Compound  Symmetry  System  Theory  Remark  Result
wurtzite CdSe  P6_3mc  substitutional Ru on the Cd site (Ru_Cd)  r2SCAN+rVV10  this charge state isn't settled  d_NN(Ru–Se) at q = 0 2.54 angstrom; off-center displacement of Ru (charge state 0) 0.02 angstrom
2H-MoSe2  -  Ru at an interstitial site (Ru_i)  DD-RSH-CAM  -  d_NN(Ru–Se) at q = +1 2.36 angstrom; d_NN(Ru–Se) at q = 0 2.33 angstrom; d_NN(Ru–Se) at q = -1 2.31 angstrom; d_NN(Ru–Se) at q = -2 2.30 angstrom